Simulation summary

| formula | case | theory | remark | Gibbs free energy of the product complex relative to the separated reactants at 25 °C [kJ/mol] |
|---|---|---|---|---|
| aqueous cleavage of the Si-O bond of Si(OH)-O at a bridgehead of the cage Si(OSiH2O)3SiH (a cluster model of SiO2) by acid hydrolysis with H3O⁺ | 3 further explicit waters, etchant at 1 mol/L, associative path | ωB97M-V/SMD//B3LYP-D4 | this method missed its lab check; probably too high, as the hydronium must stay beside the bond | 47.8 |
| Si(NH2)(OH)2-OSiH3 + HF2⁻ reaction in water (Si–O cleavage, silicon oxynitride cluster model) | 3 further explicit waters, etchant at 1 mol/L, associative path | PBE0-D3(BJ)/SMD//B3LYP-D4 | this method missed its lab check | -12.8 |
| aqueous cleavage of the Si-Si bond of SiH(OH)-SiH2 in the ring SiH(OH)(SiH2)4 (a cluster model of amorphous silicon) by F⁻ | 3 further explicit waters, etchant at 1 mol/L, associative path | ωB97M-V/C-PCM//B3LYP-D4 | this method missed its lab check | -70.8 |
| aqueous-phase scission of the germanium–oxygen bond in Ge(OH)3-OGeH3 (a molecular model for GeO2) by H3PO4 | 3 further explicit waters, etchant at 1 mol/L, associative path | LC-ωPBE-D3(BJ)/SMD//B3LYP-D4 | this method missed its lab check | 18.7 |
| aqueous Si-Si cleavage reaction between HF and the Si(SiH3)2(OH)-SiH3 cluster model of silicon | 4 further explicit waters, etchant at 1 mol/L, associative path | r2SCAN-D4/SMD//B3LYP-D4 | this method missed its lab check | -70.8 |
| H3PO4-mediated Si–O bond hydrolysis in Si(OSiH3)(OH)F–OSiH3 (SiO2 cluster model) in water | 3 further explicit waters, etchant at 1 mol/L, associative path | PBE0-D3(BJ)/SMD//B3LYP-D4 | this method missed its lab check | 22.7 |
| F⁻-mediated splitting of SiF3-SnH3 (SiGeSn model cluster) at its Si–Sn bond under aqueous conditions | 3 further explicit waters, etchant at 1 mol/L, associative path | ωB97M-V/C-PCM//B3LYP-D4 | this method missed its lab check | -122.5 |
| HF2⁻-mediated Si–Ge bond scission in the SiGe model cluster SiH(OH)2-GeH3 in water | 3 further explicit waters, etchant at 1 mol/L, associative path | DLPNO-CCSD(T)/CBS//B3LYP-D4 plus ωB97M-V/SMD solvation | this method missed its lab check | -91.6 |